SrRhBi (Pnma, #62)
functional: r²SCAN+rVV10
nearest neighbours (Rh–Bi): 2.77 Å
nearest neighbours (Sr–Rh): 3.20 Å

barium dysprosium niobate (Fm-3m, #225)
functional: r2SCAN
mean Bader charge (Ba): 1.59 e
mean Bader charge (Dy): 2.16 e
mean Bader charge (Nb): 2.87 e
mean Bader charge (O): -1.37 e

CsRbP3 (Fmmm, #69)
functional: r²SCAN+rVV10
volume: 33 Å³/atom

Hf2Ti4Au3C3 (C2/c, #15)
functional: r2SCAN
electrons per atom (filled shells, Hf 5d): 2.9
band centre from the Fermi level (filled shells, Hf 5d): -2.92 eV
electrons per atom (filled shells, Ti 3d): 2.8
band centre from the Fermi level (filled shells, Ti 3d): -2.40 eV
electrons per atom (filled shells, Au 5d): 9.6
band centre from the Fermi level (filled shells, Au 5d): -5.01 eV

LaPS (Pnma)
functional: r2SCAN
states at the Fermi level per eV per atom of its element (La 5d): 0.001
states at the Fermi level per eV per atom of its element (La 4f): 0.001
states at the Fermi level per eV per atom of its element (P 3p): 0.009
states at the Fermi level per eV per atom of its element (S 3p): 0.001

RbNaPtP2 (Cmcm, #63)
functional: r²SCAN shifted to the HSE06 gap
theoretical onset above band gap: 0.22 eV
onset of direct absorption at 10 per μm: 1.66 eV
direct absorption at 589 nm: 23 per μm
efficiency of an ideal solar cell 0.5 μm thick by direct absorption: 25.1 %

C12H2F8N2 (P21/c, #14)
functional: r²SCAN+rVV10
distance to the next valence band: 0.00 eV

TlMnInF6 (P-31c, #163)
functional: r²SCAN+U
energy above hull: 36 meV/atom
density: 4.97 g/cm³
formation energy with spin-orbit coupling: -2.639 eV/atom

Au8In2Al (C2/m, #12)
functional: r2SCAN
resistivity times mean free path along worst axis: 15.3 ×10⁻¹⁶ Ω m²

ZnCr2Se2S2 (F-43m, #216)
functional: r²SCAN shifted to the HSE06 gap
refractive index at long wavelengths: 2.89
electronic permittivity: 8.38
refractive index at 589 nm: 3.37
onset of direct absorption at 1 per μm: 2.15 eV
theoretical onset above band gap: 0.22 eV
onset of direct absorption at 10 per μm: 2.65 eV

Pd5TeSe12 (C2/m)
functional: r²SCAN+rVV10
formation energy: -0.2 eV/atom

CrNi14Sb (P4/mmm)
functional: r²SCAN with spin–orbit coupling
spin magnetisation: 0.29 T

RbAgSO4 (P31c, #159)
functional: r²SCAN shifted to the HSE06 gap
refractive index at long wavelengths: 1.60
electronic permittivity: 2.56
refractive index at 589 nm: 1.61
birefringence at long wavelengths: 0.010
birefringence at 589 nm: 0.011
Abbe number: 62

CoAuSnSe3 (Cmcm, #63)
functional: r2SCAN
mean Bader charge (Co): 0.64 e
mean Bader charge (Au): -0.17 e
mean Bader charge (Sn): 1.04 e
mean Bader charge (Se): -0.51 e

Ag8Ga2Al3 (C2/m, #12)
functional: r2SCAN
formation energy: 0.0 eV/atom

Ca3Ag8Sn (R3m, #160), 119Sn Mössbauer spectroscopy
functional: r2SCAN
isomer shift against CaSnO3 or SnO2 (Sn): 2.24 mm/s
quadrupole splitting (Sn): -0.02 mm/s
field gradient Vzz (Sn): 0.22 ×10²¹ V/m²
field gradient's asymmetry (Sn): 0.00

Ba3Pd2Ag4 (C2/m, #12)
functional: r2SCAN
mean Bader basin volume (Ba): 27.9 Å³
mean Bader basin volume (Pd): 29.5 Å³
mean Bader basin volume (Ag): 28.0 Å³

K3Tl3OsO8 (C2/m, #12)
functional: r2SCAN
volume: 17 Å³/atom

PdAs2 (C2/c)
functional: r²SCAN shifted to the HSE06 gap
refractive index at 589 nm (at 3° from a): 4.11
refractive index at 589 nm (along b): 4.36
refractive index at 589 nm (nearly perpendicular to the ab plane): 4.82

FeOF (P21/c)
functional: r²SCAN+U
electron mass (at 3° from [101]): 2.5 m_e
electron mass (at 4° from [10−1]): 15 m_e
electron mass (along b): 31 m_e

Be2(PO4)(OH)·2H2O (P21/c, #14)
functional: r²SCAN+rVV10
mean Bader charge (Be): 1.77 e
mean Bader charge (H): 0.65 e
mean Bader charge (P): 3.90 e
mean Bader charge (O): -1.53 e

Rb2La2PaS6 (C2/m)
functional: r²SCAN+rVV10
distance to the next valence band of its spin: 2.24 eV
distance to the valence top of the other spin: 2.29 eV

Cs2TcI2Br4 (I4/mmm, #139)
functional: r²SCAN+rVV10
electron mass (in the ab plane): 4.5 m_e
electron mass (along c): 13 m_e

CaRhGaGe2 (I-4m2)
functional: r2SCAN
field gradient Vzz (Ca): -0.03 ×10²¹ V/m²
field gradient Vzz (Rh): 1.09 ×10²¹ V/m²
field gradient's asymmetry (Rh): 0.00
field gradient Vzz (Ga): -0.88 ×10²¹ V/m²
field gradient's asymmetry (Ga): 0.00
quadrupole coupling size (Ga): 3.64 MHz

YIn2Sn (I-4m2, #119)
functional: r2SCAN
absorption of a small sphere in water (400 to 700 nm): 9.1 μm²/μm³
absorption of a small sphere in water (700 to 1350 nm): 3.6 μm²/μm³

LiBa2PuO6 (Fm-3m)
functional: r²SCAN+U
energy above hull: 0.0 meV/atom
density: 7.11 g/cm³

Ca2HfSnN4 (P2/m)
functional: r2SCAN
gap slope with pressure: 4.5 meV/GPa
theoretical gap slope with log volume: -0.74 eV
hydrostatic bulk modulus: 166 GPa

ZnSnWO6 (P-31c, #163)
functional: r²SCAN shifted to the HSE06 gap
refractive index at long wavelengths: 2.22
electronic permittivity: 4.94
refractive index at 589 nm: 2.30
birefringence at long wavelengths: 0.039
birefringence at 589 nm: 0.035
Abbe number: 20

La2Mn3Cu9As7 (P-6, #174)
functional: r2SCAN
interband ε2 (0.5 eV): 11
interband ε2 (0.75 eV): 11
interband ε2 (1 eV): 13
interband ε2 (1.25 eV): 19
interband ε2 (1.5 eV): 22
interband ε2 (2 eV): 25

UVSe3 (Pnma)
functional: r2SCAN
bulk modulus: 74 GPa

Ba3Al2SnGe (Imm2, #44)
functional: r2SCAN
elastic constant (C44): 19.8 GPa
elastic constant (C55): 14.5 GPa
elastic constant (C66): 30.7 GPa

C10H12S4 (P-1, #2)
functional: r²SCAN+rVV10
electrons per atom (filled shells, C 2p): 3.1
electrons per atom (filled shells, H 1s): 0.6
band centre from the valence band top (filled shells, H 1s): -6.27 eV
electrons per atom (filled shells, S 3p): 3.9
band centre from the valence band top (filled shells, S 3p): -5.17 eV